When Se on N's site in Mg6AsPN2 (R32) is calculated with a hydrogen-like model (on r2SCAN+rVV10's band mass) (remark: a hydrogen-like estimate), the Se's donor level below the conduction-band bottom, by HSE06 is 0.01 eV and the defect's deepest level by HSE06, from the nearer band edge is 0.01 eV.